First-principles data

| Compound | Case | Theory | Remark | Ground-state partial charge on C from Bader analysis [e] | Final-state partial charge on C from Bader analysis, including the charge of the core hole [e] | Extra electrons in the adsorbate's Bader volumes with the core hole relative to the ground state (overestimate of charge transfer) |
|---|---|---|---|---|---|---|
| α-cristobalite SiO2(101) with 4.9 single silanols per nm² | C atom (in C2H6Al; bonded to 2 H, C and Al) of the adsorbed product of the step O-AlEt2* → O-AlHEt* + CH2=CH2 (earlier: AlEt3 monomer binds at O-H and loses Et as C2H6), coverage 0.61 per nm² | r2SCAN on r2SCAN+rVV10 geometries | the product may have lower forms | -0.62 | -1.32 | 0.10 |